Simulation summary

Within LAK on r²SCAN geometries, an O atom (bonded to 3 Ga; 3.22 Å from the defect) at interstitial H (charge -1; as a hydroxyl; nearest metals Ga at 2.4 Å, Ga at 2.5 Å, Ga at 2.6 Å, Ga at 2.6 Å and Ga at 2.9 Å) in non-crystalline Ga₂O₃ (remark: such values missed their lab check; a learned potential made the glass; metals trap two of the electrons; includes a lasting rearrangement of the glass) is found to have a ¹⁷O C_Q of 5.12 MHz.
An O atom (bonded to 4 In at 2.17 to 2.29 Å) in amorphous In-Zn oxide (In:Zn = 5:1) (defect-free, quenched sample 4) was studied in HSE06 on r²SCAN geometries (remark: such values missed their lab check; a learned potential made the glass), where its ¹⁷O C_Q equals 2.76 MHz.
Within r2SCAN meta-GGA, an O atom (bonded to 1 Ga and 2 Zn; 3.23 Å from the defect) at an O vacancy (charge +2; the missing O was bonded to 3 Ga; nearest metals Ga at 1.7 Å, Ga at 1.9 Å, Ga at 2.5 Å, Ga at 3.3 Å and Zn at 3.3 Å) in Ga-Zn-O in the amorphous phase (Ga:Zn at. ratio 2:1) (remark: such values missed their lab check; a learned potential made the glass; includes a lasting rearrangement of the glass; the sign means little, as η is near 1) is found to have a ¹⁷O C_Q of -3.20 MHz and a ηQ of 0.95.
An O atom (bonded to 2 Ga and 1 Zn; 3.73 Å from the defect) at interstitial H (charge -1; as H on metal; nearest metals Zn at 1.6 Å, Zn at 1.7 Å, Zn at 2.8 Å, Zn at 2.8 Å and Ga at 2.9 Å) in In-Ga-Zn oxide (amorphous, 1:3:6 metal atomic ratio) was studied in r2SCAN meta-GGA (remark: such values missed their lab check; a learned potential made the glass; usually not the lowest form at this charge; includes a lasting rearrangement of the glass), where its ¹⁷O C_Q equals 6.01 MHz and its ηQ equals 0.26.
An O atom (bonded to 1 In and 3 Zn at 1.88 to 2.22 Å) in In-Zn-O in the amorphous phase (In:Zn at. ratio 1:5) (defect-free, quenched sample 6) was studied in r2SCAN meta-GGA (remark: such values missed their lab check; a learned potential made the glass; the sign means little, as η is near 1), where its ¹⁷O C_Q equals 1.24 MHz and its ηQ equals 0.91.
An O atom (bonded to 1 Ga and 3 Zn; 3.14 Å from the defect) at an O vacancy holding two H (charge +2; as one H on metal and a hydroxyl; the missing O was bonded to 4 Zn; nearest metals Zn at 1.9 Å, Zn at 1.9 Å, Zn at 2.3 Å, Zn at 2.9 Å and Zn at 3.1 Å) in Ga-Zn-O in the amorphous phase (Ga:Zn at. ratio 1:5) was studied in LAK on r²SCAN geometries (remark: such values missed their lab check; a learned potential made the glass), where its ¹⁷O C_Q equals -3.37 MHz.
An O atom (bonded to 3 Ga; 3.72 Å from the defect) at interstitial H (charge -1; as a hydroxyl; nearest metals Ga at 2.4 Å, Ga at 2.5 Å, Ga at 2.5 Å, Ga at 2.6 Å and Zn at 2.6 Å) in Ga-Zn-O in the amorphous phase (Ga:Zn at. ratio 5:1) was studied in HSE06 on r²SCAN geometries (remark: such values missed their lab check; a learned potential made the glass; metals trap two of the electrons; includes a lasting rearrangement of the glass), where its ¹⁷O C_Q equals 5.92 MHz.
An O atom (bonded to 2 Ga and 1 Zn at 1.85 to 1.94 Å) in amorphous In-Ga-Zn oxide (In:Ga:Zn = 1:4:1) (defect-free, quenched sample 8) was studied in r2SCAN meta-GGA (remark: such values missed their lab check; a learned potential made the glass), where its ¹⁷O C_Q equals 4.60 MHz and its ηQ equals 0.31.
An O atom (bonded to 1 In, 1 Ga and 2 Zn; 2.88 Å from the defect) at an O vacancy holding one H (charge -1; as H on metal; the missing O was bonded to 3 In and 1 Zn; nearest metals In at 2.1 Å, In at 2.1 Å, In at 2.4 Å, Zn at 2.4 Å and Zn at 3.0 Å) in non-crystalline InGaZnO₄ was studied in HSE06 on r²SCAN geometries (remark: such values missed their lab check; a learned potential made the glass; it may ionize in a larger cell; metals trap two of the electrons, and in HSE06 such forms are almost never as stable as charge +1), where its ¹⁷O C_Q equals 3.78 MHz.
Within LAK on r²SCAN geometries, an O atom (bonded to 2 In and 2 Zn; 3.05 Å from the defect) at interstitial H (charge -1; as a hydroxyl; nearest metals In at 2.6 Å, In at 2.6 Å, In at 2.6 Å, Ga at 2.7 Å and Zn at 2.9 Å) in In-Ga-Zn oxide (amorphous, 5:1:6 metal atomic ratio) (remark: such values missed their lab check; a learned potential made the glass; it may ionize in a larger cell; metals trap two of the electrons, and in HSE06 such forms are almost never as stable as charge +1; includes a lasting rearrangement of the glass) is found to have a ¹⁷O C_Q of 2.62 MHz.
An O atom (bonded to 2 In and 1 Ga at 1.84 to 2.19 Å) in In-Ga-Zn oxide (amorphous, 2:3:1 metal atomic ratio) (defect-free, quenched sample 7) was studied in HSE06 on r²SCAN geometries (remark: such values missed their lab check; a learned potential made the glass), where its ¹⁷O C_Q equals 5.57 MHz.
An O atom (bonded to 1 Ga and 3 Zn; 3.10 Å from the defect) at an O vacancy (charge +2; the missing O was bonded to 2 Ga and 1 Zn; nearest metals Zn at 2.6 Å, Ga at 2.9 Å, Ga at 3.0 Å, Zn at 3.1 Å and Zn at 3.2 Å) in In-Ga-Zn oxide (amorphous, 1:1:2 metal atomic ratio) was studied in r2SCAN meta-GGA (remark: such values missed their lab check; a learned potential made the glass; includes a lasting rearrangement of the glass; the sign means little, as η is near 1), where its ¹⁷O C_Q equals -3.17 MHz and its ηQ equals 1.
An O atom (bonded to 1 In, 1 Ga and 1 Zn at 1.89 to 2.05 Å) in In-Ga-Zn oxide (amorphous, 1:2:1 metal atomic ratio) (defect-free, quenched sample 7) was studied in r2SCAN meta-GGA (remark: such values missed their lab check; a learned potential made the glass), where its ¹⁷O C_Q equals 5.06 MHz and its ηQ equals 0.46.
Within HSE06 on r²SCAN geometries, an O atom (bonded to 2 In and 1 Ga; 2.63 Å from the defect) at an O vacancy (charge +2; the missing O was bonded to 1 In and 2 Ga; nearest metals Ga at 1.8 Å, In at 2.1 Å, Ga at 2.6 Å, Ga at 3.2 Å and In at 3.3 Å) in In-Ga-O in the amorphous phase (In:Ga at. ratio 1:2) (remark: such values missed their lab check; a learned potential made the glass; includes a lasting rearrangement of the glass) is found to have a ¹⁷O C_Q of 4.81 MHz.
Within LAK on r²SCAN geometries, an O atom (bonded to 1 Ga and 2 Zn; 2.83 Å from the defect) at interstitial H (charge +1; as a hydroxyl; nearest metals Zn at 2.3 Å, Zn at 2.4 Å, Ga at 2.5 Å, Zn at 2.5 Å and Zn at 2.5 Å) in amorphous Ga-Zn oxide (Ga:Zn = 1:2) (remark: such values missed their lab check; a learned potential made the glass) is found to have a ¹⁷O C_Q of 4.91 MHz.
An O atom (bonded to 1 In, 1 Ga and 2 Zn; 3.33 Å from the defect) at an O vacancy with one H 6.8 Å away (charge +1; as H on metal; the missing O was bonded to 2 In, 1 Ga and 1 Zn; the metals nearest to the vacant site are Zn at 1.9 Å, In at 1.9 Å, Ga at 2.3 Å, In at 2.5 Å and In at 3.4 Å) in In-Ga-Zn oxide (amorphous, 3:2:1 metal atomic ratio) was studied in HSE06 on r²SCAN geometries (remark: such values missed their lab check; a learned potential made the glass; includes a lasting rearrangement of the glass), where its ¹⁷O C_Q equals 2.10 MHz.